Calculated properties

N8TaY3Zr3 (space group R-3m), neutral Y_{i}, 60-atom cell, μi = μi(pure element)
functional: r2SCAN+SOC
remark: doubtful
defect formation energy: -3.20 eV

Ta4WMo3 (space group Pmmm), neutral Mo vacancy (site 2 of 2), 32-atom cell, from the pure elements
functional: DFT-PBEsol
defect formation energy: 3.53 eV

AsCu3S4 (space group P-43m), neutral Zn_{i}, 32-atom cell, μi = μi(pure element)
functional: DFT-PBEsol
remark: doubtful: a label or description may not fit the structure that was computed
defect formation energy: 0.33 eV

Ga6SSe5, neutral V_{Ga} (site 1 of 6) in a sheet, 36-atom cell, μi = μi(pure element)
functional: DFT (r2SCAN)
defect formation energy: 3.16 eV

Sb4Sn3 (space group P-43m), neutral Sb_{i}, Sb-rich limit, 28-atom supercell
functional: rev-vdW-DF2
remark: doubtful: it includes the strain energy of another functional's geometry
defect formation energy: 0.99 eV

Hf4InTe8 (space group R-3m), neutral V_{Hf} (site 2 of 2), 26-atom cell, μi = μi(pure element)
functional: hybrid DFT (HSE06)
remark: doubtful: it includes the strain energy of another functional's geometry
defect formation energy: 4.42 eV

BiLaRb2S4 (space group P2/m), neutral V_{S} (next to 2 Bi and 1 La), 32-atom cell, μi = μi(pure element)
functional: r2SCAN+D4
defect formation energy: 3.15 eV

Ca2GaPt4Zn3 (space group P-4m2), neutral Ga_{Pt} (site 1 of 3), 30-atom cell, μi = μi(pure element)
functional: hybrid DFT (HSE06)
remark: doubtful: it includes the strain energy of another functional's geometry
defect formation energy: 1.35 eV

MoTe8TiW2 (space group P3m1), neutral V_{Te} (site 2 of 8), 36-atom cell, μi = μi(pure element)
functional: r2SCAN+rVV10
defect formation energy: 2.48 eV

Ge3Si7 (space group I-4m2), neutral V_{Si} (site 2 of 4), Si-rich limit, 50-atom supercell
functional: DFT-PBEsol
defect formation energy: 3.53 eV

As3Ba2Pd4Zn (space group P-4m2), neutral As_{Pd} (site 1 of 3), 30-atom cell, μi = μi(pure element)
functional: DFT (LDA)
remark: doubtful: it includes the strain energy of another functional's geometry
defect formation energy: 0.92 eV

AsB3P2 (space group P3m1), neutral V_{B} (next to 1 As and 3 P), 24-atom cell, μi = μi(pure element)
functional: PBEsol+D3(BJ)
remark: doubtful: it includes the strain energy of another functional's geometry
defect formation energy: 3.34 eV

Pd14SnSb (space group P4/mmm), neutral Sn-on-Pd antisite (site 4 of 5), 32-atom cell, from the pure elements
functional: hybrid DFT (HSE06)
remark: doubtful: it includes the strain energy of another functional's geometry
defect formation energy: -2.72 eV

Ru5Si3 (space group P63/mcm), neutral H_{i}, Ru-rich limit, 32-atom supercell
functional: PET-OMat-S (machine-learned potential)
defect formation energy: -0.12 eV

GaSi3Y3 (space group Imm2), neutral Ga_{Si} (3-fold site), 35-atom cell, μi = μi(pure element)
functional: r2SCAN+SOC
remark: doubtful: it includes the strain energy of another functional's geometry
defect formation energy: -0.15 eV

In2GaAsSb2 (space group P-4m2), neutral In-on-Ga antisite, 24-atom cell, from the pure elements
functional: DFT (r2SCAN)
defect formation energy: 0.03 eV

Al6CuIrTi (space group P4mm), neutral Ti_{Ir}, 36-atom cell, μi = μi(pure element)
functional: PET-OMAD-S (machine-learned potential)
defect formation energy: 2.89 eV

Ca2Pd2Sr (space group P4/mbm), neutral V_{Ca}, 30-atom cell, μi = μi(pure element)
functional: SevenNet-l3i5 (machine-learned potential)
defect formation energy: 1.66 eV

AlGaN4Sc2 (space group Pm), neutral Al_{Sc} (site 1 of 2), 32-atom cell, μi = μi(pure element)
functional: DFT (LDA)
remark: doubtful: it includes the strain energy of another functional's geometry
defect formation energy: 0.88 eV

AuCa3Ge2In3 (space group P31m), neutral V_{In}, 27-atom cell, μi = μi(pure element)
functional: hybrid DFT (HSE06)
remark: doubtful: it includes the strain energy of another functional's geometry
defect formation energy: 1.12 eV

C6NbTa4Ti (space group P3m1), neutral V_{Ta} (site 3 of 4), 48-atom cell, μi = μi(pure element)
functional: DFT (r2SCAN)
defect formation energy: 3.82 eV

Pb4SSe3 (space group P4/mmm), neutral Se_{Pb} (next to 4 S and 2 Se), 32-atom cell, μi = μi(pure element)
functional: DFT-PBEsol
remark: doubtful
defect formation energy: 2.65 eV

Ag2Mg4PdSn (space group R-3m), neutral V_{Ag}, 32-atom cell, μi = μi(pure element)
functional: hybrid DFT (HSE06)
remark: doubtful: it includes the strain energy of another functional's geometry
defect formation energy: 0.38 eV

OSn2Ti6 (space group Fm-3m), neutral V_{O}, 36-atom cell, μi = μi(pure element)
functional: r2SCAN+D3(BJ)-ATM
defect formation energy: 5.23 eV